GaN(0001), with NH2 on three in four of the top Ga atoms and NH3 on the rest, etch step *Ga + *NH2 + HF(g) + NH3(g) → *Ga-F + NH3(g) + NH3(g) (HF turning NH2 into NH3, with NH3 as the proton's relay), 1.05 nm² cell / HSE06-D3(BJ)//r2SCAN+rVV10 (remark: not checked against measurements; the polar slab has an unscreened field) / activation barrier (from an intermediate): 1.35 eV / transition-state energy (relative to the separated reactants): 0.01 eV / reverse barrier (from an intermediate): 0.82 eV
otherwise adsorbate-free β2(2×4) InAs(001), reaction C2H5* + H* → C2H6(g) (recombinative desorption) at a threefold atom at the trench's edge and the dimer atom that it bears (In-C2H5 and As-H), 2.96 nm² cell / r2SCAN+rVV10 (remark: this method missed its lab check on barriers; a higher saddle may lie on the way) / activation barrier: 1.58 eV / reverse barrier (from the adsorbed products): 2.19 eV
OH-terminated α-cristobalite SiO2(101), 4.9 single SiOH/nm², reaction O-Cu(dmap)* + HCOOH → O-Cu(O2CH)* + Hdmap (co-reactant's ligand exchange; following O-H* + Cu(dmap)2 → O-Cu(dmap)* + Hdmap; the grafted Cu is bonded to one O and one OH of the surface; dmap = 1-dimethylamino-2-propoxo), 1.63 nm² cell / ωB97M-V//r2SCAN+rVV10 (remark: r2SCAN+rVV10 missed its lab check on barriers; a barrierless path may exist; the reference surface relaxed to a lower form) / activation barrier (from the adsorbed state): 0.10 eV / transition-state energy (relative to the separated reactants): -0.73 eV
Si(100)-2×1 surface with one OH and one H per dimer and all OH groups aligned on one side of the row, reaction O-H* + O-Zr(C5H5)(NMe2)2* → (O)2Zr(C5H5)(NMe2)* + HNMe2 (later ligand exchange; following O-H* + ZrCp(NMe2)3 → O-Zr(C5H5)(NMe2)2* + HNMe2; the grafted Zr is bonded to one O of the surface), 1.18 nm² cell / HSE06-D3(BJ)//r2SCAN+rVV10 (remark: r2SCAN+rVV10 missed its lab check on barriers; may be largely strain) / activation barrier: 0.33 eV / reverse barrier (from the adsorbed products): 0.85 eV / overall barrier (largest rise from any state to a later one, desorption included): 0.53 eV
β-ZrF4(-111), ligand transfer F* + BBr3 → Br* + BFBr2, which hands Br to a top Zr atom (originally bonded to 6 F), 1.80 nm² cell / rev-vdW-DF2//r2SCAN+rVV10 (remark: r2SCAN+rVV10 missed its lab check on barriers) / activation barrier (from the adsorbed state): 0.47 eV / transition-state energy (relative to the separated reactants): 0.07 eV / reverse barrier (from the adsorbed products): 0.78 eV / overall barrier (largest rise from any state to a later one, desorption included): 0.47 eV
bare tetragonal W2N(001), of the β-Mo2N type, etch step *NH + HF(g) → F (on 1 W) + *NH-H (HF splitting its H-F bond; once the site has reacted with 1 HF), 1.46 nm² cell / r2SCAN+rVV10 (remark: not checked against measurements; a higher saddle may lie on the way; the saddle covers only a later part of the step; the surface is metastable, as it has a lower form) / activation barrier (from the adsorbed state): 0.31 eV / transition-state energy (relative to the separated reactants): -0.73 eV
Au(111) with 3.4 F per nm² on its terrace, etch step *AuF + *F → AuF2(g) (the Au is an adatom, and takes F from the terrace), 1.16 nm² cell / r2SCAN+rVV10 (remark: not checked against measurements) / activation barrier (from an intermediate): 0.35 eV / reverse barrier (from the adsorbed products): 0.93 eV
unterminated a-Al2O3 slab, etch step *AlF + HF(g) → *AlF-F + H (on 1 O) (HF splitting its H-F bond; once the site has reacted with 1 HF), at a site with one Al that starts bonded to F at 1.66, O at 1.71, O at 1.79 and O at 1.83 Å, 1.11 nm² cell / RPBE//r2SCAN+rVV10 (remark: not checked against measurements; one patch of a glass that a learned potential made) / activation barrier (from the adsorbed state): 0.24 eV / transition-state energy (relative to the separated reactants): -0.25 eV / reverse barrier: 0.50 eV
clean (2×2)-reconstructed GaAs(111)A surface, reaction Ga(CH3)3(g) → Ga(CH3)2* + CH3* (dissociative adsorption; Ga(CH3)2 goes to the As atom and CH3 to the Ga atom) at two bonded surface atoms (bare Ga and bare As), 1.66 nm² cell / r2SCAN+rVV10 (remark: this method missed its lab check on barriers) / activation barrier (from the adsorbed state): 0.04 eV / transition-state energy (relative to the separated reactants): -0.63 eV / reverse barrier: 0.60 eV / overall barrier (largest rise from any state to a later one): 0.04 eV
(2×1) Ge(100) with one fluorine atom chemisorbed on each atom of the surface dimers, etch step (*Ge)2(*GeF)GeF + H(g) → (*Ge)2GeHF + *GeF• (H• breaking the Ge-Ge dimer bond), 1.28 nm² cell / r2SCAN+rVV10 (remark: this method missed its lab check on barriers; for an etchant aimed at that atom, though a free one may go elsewhere; no saddle was found; semilocal DFT tends to lower or remove radicals' barriers) / activation barrier (from the start of the path): 0.00 eV
LiF(100), ligand transfer F* + BBr3 → Br* + BFBr2, which hands Br to a top Li atom (originally bonded to 5 F), 1.18 nm² cell / rev-vdW-DF2//r2SCAN+rVV10 (remark: r2SCAN+rVV10 missed its lab check on barriers; a lower path may exist; the saddle may be that of another motion) / activation barrier (from the adsorbed state): 0.45 eV / transition-state energy (relative to the separated reactants): -0.20 eV / reverse barrier (from the adsorbed state): 0.46 eV
β-Si3N4(0001) (F: 6.0 nm⁻², NH: 6.0 nm⁻²), etch step (*N)2(*NH)SiF + CF4(g) → (*N)2SiF2 + *NH(CF3) (CF4 breaking the Si-N back bond (to *NH)), 1.50 nm² cell / HSE06-D3(BJ)//r2SCAN+rVV10 with a CCSD(T) cluster correction (remark: r2SCAN+rVV10 missed its lab check on barriers; a structure isn't fully relaxed) / activation barrier (from the adsorbed state): 5.17 eV / transition-state energy (relative to the separated reactants): 4.99 eV / reverse barrier (from an intermediate): 2.14 eV / overall barrier (largest rise from any state to a later one): 5.17 eV